| compound | space group | case | functional | remark | result | experiment |
|---|---|---|---|---|---|---|
| TbSCl | P4/nmm | - | SevenNet-0 (machine-learned potential) | without LO-TO splitting | maximum zone-center phonon frequency (no LO-TO splitting) 301 cm-1 | - |
| W2PtNi | Pmm2 | - | PBEsol+DMFT | - | largest persistent d-electron local moment in the paramagnet 0.091 μB; maximum instantaneous local moment of a d shell 1.054 μB; ratio of the quasiparticle effective mass to the band mass 1.135 | - |
| YGaSe2 | R-3m | - | WC | - | hole effective mass m_h* harmonically averaged over directions 0.207 m0; isotropic shear modulus μ (Hill approximation) 29.16 GPa; Young's modulus (Voigt–Reuss–Hill average) 72.00 GPa; second-order elastic constant C11 84.01 GPa; second-order elastic constant C12 21.46 GPa | - |
| Hg4STe3 | P3m1 | - | Stillinger-Weber (force field) | - | second-order elastic constant C44 14.26 GPa; Voigt-Reuss-Hill Poisson ratio ν_VRH 0.349; v_L (polycrystal) 2.915 km s⁻¹; aggregate shear-wave velocity V_S 1.403 km s⁻¹; elastic-constant Debye temperature T_D 149.0 K | - |
| Ba2Pb2As2O | I4/mmm | - | MACE-MPA-0 (machine-learned potential) | - | formation energy from the elements -1.0 eV/atom | - |
| SiC (silicon carbide) | P3m1 | - | r²SCAN | - | formation energy from the elements -0.4 eV/atom | SiC (3C, F-43m): formation enthalpy = -62.7 kJ/mol (298 K) |
| rubidium sodium rhodium hydride (Rb2NaRhH6) | P-3m1 | - | HSE06 | - | bulk modulus 13 GPa | - |
| Fe-Co-Rh compound FeCo2Rh | I-4m2 | external pressure of 4 GPa | rev-vdW-DF2 | - | volume per atom 11 A^3/atom | - |
| barium actinium gallium oxide (BaAcGaO4) | I4mm | - | r2SCAN+D3(BJ) | - | formation energy from the elements -3.0 eV/atom | - |
| terbium ruthenium boride (TbRu2B2) | I4/mmm | - | HSE06 | - | calculated bandgap 0.0 eV | - |
| PdTeI2 | P21/m | - | rVV10 | - | mean density of states in a window of roughly ±0.4 eV centred on E_F 0.265 states/eV per atom | - |
| ordered Ga0.25Al0.75P0.5As0.5 | Cmm2 | - | r²SCAN | - | ρ_calc 3.478 g/cm3; mean nearest-neighbour (NN) spacing 2.399 Å; cell length a 7.880 Å; b 7.880 Å; lattice parameter c 5.575 Å; average distance from P to its 4 nearest neighbors 2.387 Å | - |